Calculations on orthorhombic BiAuRb2 in No. 63 with r²SCAN yield a lowest optical phonon at the zone centre (negative if imaginary) of 24.59 cm⁻¹.
With GFN1-xTB (tight binding), we obtain for monoclinic ordered In0.25Ga0.75P in No. 6 (at 1.5 GPa) a lowest optical phonon at the zone centre (negative if imaginary) of 49.99 cm⁻¹.